Crystal & Space group & Case & Method & Result \\
\hline
Nb$_5$Co$_5$RuPt & Imm2, No. 44 & - & HISS & net spin moment 0.7 μB/atom \\
Al$_5$RuW$_2$ & P4/mmm, no. 123 & Pb$_{\mathrm{Al}}$ (next to 8 Al and 4 W), 1 out of 20 & v2-sregTM & mean density of states in a window of roughly ±0.4 eV centred on E$_F$ 0.606 states/eV per atom \\
AgGe$_2$As$_3$ & Cc, no. 9 & - & r2SCAN meta-GGA & theoretical density 5.537 g/cc; average distance from each atom to its closest neighbor 2.448 angstrom; lattice parameter a 7.019 angstrom; b 12.29 angstrom; cell parameter along the c axis 6.983 angstrom; conventional unit-cell parameter β 107.9 degrees \\
Y$_3$Ca$_5$S$_8$ & R-3m, no. 166 & Hf$_{\mathrm{Ca}}$ (site 1 of 3), 1 out of 10 & HSE06 hybrid DFT & mean density of states in a window of roughly ±0.4 eV centred on E$_F$ 0.298 states/eV per atom \\
GaFe$_5$Ti$_4$ & P4/mmm, no. 123 & - & PBEsol+DMFT & largest lasting magnetic moment of any d shell in the paramagnetic regime 0.247 μ_B; maximum equal-time d-shell moment 1.711 μ_B; quasi-particle mass in units of the bare band mass 1.313 \\
Zn$_8$Au$_3$ & C2/m, no. 12 & - & HSE06 hybrid DFT & heat of formation -0.2 eV per atom \\
HfY$_2$MgO$_6$ & P2$_1$/c, no. 14 & N$_{\mathrm{O}}$ (site 3 of 3), 1 out of 24 & r2SCAN+D3(BJ)-ATM & cell spin magnetic moment 1 μ_B; largest local magnetic moment (spin contribution) 0.713 μ_B \\
AlZr$_4$C$_2$Sb & P-6m2, no. 187 & V$_{\mathrm{Sb}}^{×}$, 32-atom simulation cell & rev-vdW-DF2 & mean density of states in a window of roughly ±0.4 eV centred on E$_F$ 0.477 states/eV per atom \\